Calculated properties

Sn substituting for Cu at the (112)[1-10] symmetric tilt grain boundary in θ-CuAl2, one solute atom per 0.83 nm² | r²SCAN (remark: not checked against measurements) | segregation energy from a substitutional site in bulk CuAl2 (negative if bound) (most stable site): -0.45 eV